Computed values

lithium niobate-type magnesium titanium trioxide (uniaxial [11-20] strain of -1%) was studied in DD-r2SCANH, where its calculated electronic band gap equals 5.83 eV. Measurements on unstrained MgTiO3 (geikielite, R-3) find a band gap of 3.7 eV. SrCa2P2 (space group P-3m1, #164) was studied in r²SCAN, where its bulk elastic modulus equals 44 GPa. Hf2Ta3MoC6 (space group P-3m1, #164) was studied in MS1, where its calculated electronic band gap equals 0.00 eV. Within r2SCAN+rVV10, HfTiSe2Te2 (space group P3m1, #156) (under biaxial strain of +2% in the (0001) plane, other dimensions fixed) is found to have a lowest zone-center optical phonon frequency (negative if imaginary) of 20.20 cm-1. Cd2Zn2SeTe3 (space group P3m1, #156) was studied in PET-OMat-S (machine-learned potential), where its V/N equals 31.4 A^3/atom. Ga3AlAs2Sb2 (space group Pmm2) (+1.6% biaxial strain in the (100) plane, other dimensions held) was studied in GGA-PBEsol (remark: without LO-TO splitting), where its highest optical phonon frequency at Γ equals 334 cm-1. Within rVV10, Bi2S2Se (space group R-3m) is found to have a formation energy of -0.43 eV/atom. Within evGW@r2SCAN, K2ZnPbO4 (space group P2/m, #10) is found to have a calculated electronic band gap of 3.18 eV. HSbS2 (space group C2/m) (+2.4% biaxial strain in the (010) plane) was studied in LDA, where its E_strain equals 2.958 meV per atom and its mean in-plane stress (negative in compression) equals 1.066 GPa. CdZnSeTe (space group R3m) (-0.8% biaxial strain in the (10-10) plane) was studied in Stillinger-Weber (force field), where its V/N equals 27.8 A^3/atom. Within r²SCAN, BaSrOsH6 (space group F-43m, #216) is found to have a V/N of 13.5 A^3/atom. Mo2Zn (space group P-3m1, #164) was studied in HSE03 (remark: without LO-TO splitting), where its highest optical phonon frequency at Γ equals 235 cm-1. Within LDA, BaSrZnMoO6 (space group F-43m, #216) (remark: without LO-TO splitting) is found to have a highest optical phonon frequency at Γ of 831 cm-1. Within GW (G₀W₀@HSE06), LiTiNO (space group Pmmn, #59) is found to have a calculated electronic band gap of 2.46 eV. CuAl2-type Ta2Ni was studied in MACE-MPA-0 (machine-learned potential), where its formation energy equals -0.23 eV/atom. Within LDA, Ca6SnO8 (space group Fm-3m) (at 1.5 GPa) is found to have a calculated electronic band gap of 3.32 eV.